SrTiO2 in Pmma by r²SCAN+U => energy of formation -2.76 eV/atom
Cu2ZnMnIn2O6 in Pm by r²SCAN+U => energy of formation -1.52 eV/atom
WSi in P4/nmm, ISPIN = 1 by DFT (r2SCAN) => energy of formation -0.23 eV/atom
nickel ferrite in I2_12_12_1 by r²SCAN+U => energy of formation -1.58 eV/atom; vs experiment: NiFe2O4 (cubic, Fd-3m): formation enthalpy = -1077 kJ/mol
Ba3B16O8 in C2 by DFT (r2SCAN) => energy of formation -1.57 eV/atom
Ti2MoAs5 in Cm by r²SCAN+rVV10 => energy of formation -0.57 eV/atom
AgSn2Bi3 in P2_1/m by r²SCAN+rVV10 => energy of formation 0.06 eV/atom
MgMoCo in Pc by DFT (r2SCAN) => energy of formation 0.06 eV/atom